Simulation summary

According to hybrid DFT (HSE06), interstitial H in cubic BAs [F-43m] (neutral, 1 unpaired electron) (remark: from a small supercell, whose images affect the defect strongly; rough, as an atom is too loosely held to be harmonic) has a stretching force constant between H and B (the nearest B) of 14.9 eV/Å², a stretching force constant between H and As (the nearest As) of 3.1 eV/Å² and a stretching force constant between H and As (the 2nd to 4th nearest As) of 1.4 eV/Å².